[harmonic transition-state theory on rev-vdW-DF2] surface reaction WOCl₄_ad → WOCl₃_ad + Cl_ad on Si-terminated WSi₂(112) (tetragonal phase) in the presence of 7.2 coadsorbed H per nm², in-plane cell area 1.24 nm² (remark: this method missed its lab check on clean surfaces' barriers; the layer rearranges into a higher form than its reference, and a lower one may exist; DFT didn't follow the whole path; may be too fast, as any rise to the separated fragments isn't counted): log10 k_fwd (s⁻¹) at 200 °C = 4.2, log10 k_fwd (s⁻¹) at 300 °C = 5.7, log10 k_fwd (s⁻¹) at 400 °C = 6.8
[DD-r2SCAN + one-dimensional multiphonon theory with HSE06 coupling] anatase titanium(IV) oxide [I4₁/amd, No. 141], Ge(Ti) center, net spin moment: 1 μB for charge +1, 0 μB for charge 0 (remark: the host also self-traps holes; from an extrapolated curve; such values missed their lab check badly, and real capture can be far faster): direct non-radiative multiphonon capture cross-section for holes at 300 K, defect initially in charge state 0 = 1.2e-14 cm²
[DFT (r2SCAN)] rutile tin(IV) oxide [P4₂/mnm, No. 136], Zn(Sn) center, net spin moment: 3 μB for charge +1, 2 μB for charge 0 (remark: the same atoms are lower as another defect; one charge would lose its carrier to a band; such values missed their lab check): ΔE_rel at q = +1, initial geometry q = 0 = 0.34 eV, dimensionless Huang–Rhys coupling constant S for the defect relaxing in charge state +1 from its charge 0 geometry = 5.8, accepting-mode phonon energy ħΩ for charge state +1, along the +1/0 configuration coordinate = 27 meV, ΔE_rel at q = 0, initial geometry q = +1 = 0.33 eV, dimensionless Huang–Rhys coupling constant S for the defect relaxing in charge state 0 from its charge +1 geometry = 5.5, accepting-mode phonon energy ħΩ for charge state 0, along the +1/0 configuration coordinate = 27 meV
[PBE0-D3(BJ)//ωB97X-D3(BJ)] gas-phase protonolysis Rh(hfac)(CO)₂ + HCOOH → Rh(HCOO)(CO)₂ + Hhfac, Hhfac: hexafluoroacetylacetone (enol), hfac: hexafluoroacetylacetonate (remark: the same calculation in ωB97M-V missed its lab check on activation energies; the saddle lies below the separated products; part of the path wasn't followed, so the barrier may be higher): activation enthalpy at 298 K relative to the separated reactants on the singlet surface = 14.0 kJ mol⁻¹
[rev-vdW-DF2] splitting of chemisorbed CH₃N(CH₃)CH₂C(CH₃)O into adsorbed CH₃CCH₂N(CH₃)CH₃ and an oxygen adatom on Al-terminated NiAl(100): breaking C-O bond distance at the TS = 2.14 Å, rigid-slab imaginary frequency at the first-order saddle point, given as a positive number = 341 cm⁻¹, q_ads(TS), net Bader charge = -2.10 e, ZPE correction to the forward barrier = -0.07 eV
[rev-vdW-DF2 on r2SCAN+rVV10 geometries] one Hf atom on free-standing monolayer 1H-MoTe2 with one Te vacancy in the upper face (remark: the same calculation in r2SCAN+rVV10 missed its lab check): depth of the deepest binding site below the free-atom energy (positive if bound) = 6.93 eV, energy at the penetration transition state, referenced to the free atom = -4.46 eV, ΔE at the most stable site, relative to an adatom on the defect-free sheet = -5.08 eV, energy at the through-sheet saddle point with respect to an adatom on the defect-free sheet = -2.61 eV
[DFT (PBEsol)] ZrO2 [Pca21], polar orthorhombic structure, axes b < c < a, in tension along [001], other stresses relaxed (remark: the same calculation in r2SCAN missed its lab check; the functionals may not fail in the same way): ideal tensile strength (first maximum of the true stress) = 21.4 GPa
[binary-encounter-Bethe (BEB) theory on G0W0 levels//ωB97X-D3(BJ)] gaseous Sn(OH)2, name: dihydroxotin (remark: this method missed its lab check): maximum total ionisation cross section by electron impact = 8.12 Å²